We ran r2SCAN on cubic perovskite BaMoO3 (space group Pm-3m) and found that its mean interband contribution to Im ε between 800 and 2500 nm is 5.6, its volume-normalized absorption cross-section of a small spherical particle in water, averaged over λ = 700–1350 nm is 12.5 μm² per μm³ and its volume-normalized absorption cross-section of a small spherical particle in water, averaged over λ = 400–700 nm is 28.6 μm² per μm³.
We ran r2SCAN+D4 on HfNI (space group P21/m) (orbitals: Hf I N) and found that its proportion of nitrogen p states at the bottom of the conduction band of a free-standing single layer is 5 %.
We ran r2SCAN+rVV10 on tetragonal BiAlSCl₄ (space group I4̄) and found that its enthalpy of formation is -1.41 eV/atom.
When hexagonal Sr₃IrN₃ (space group P6₃/m) is calculated with r2SCAN, the largest site-resolved magnetic moment is 0.17 Bohr magnetons, the saturation magnetization is 0.08 T and the absolute value of the spin polarization at EF is 67 %.